- solid Tm(C2H12B2N)3(thf) (C2H12B2N has SMILES [BH3-][N+]([BH3-])(C)C), P21/c molecular crystal with 4 formula units in the primitive unit cell: PBE0-D4//rev-vdW-DF2 (remark: the same calculation in rev-vdW-DF2 missed its lab check on differences between like compounds) ΔH_subl at T = 298 K 124.5 kJ mol⁻¹
- solid C16H41N3Si3 (SMILES CC(C)N=C(N(C(C)C)[Si](C)(C)C)N([Si](C)(C)C)[Si](C)(C)C), molecular crystal, space group P-1, 2 formula units per primitive cell: r2SCAN-D4//rev-vdW-DF2 (remark: the same calculation in rev-vdW-DF2 missed its lab check on differences between like compounds) ΔH_subl at T = 298 K 96.5 kJ mol⁻¹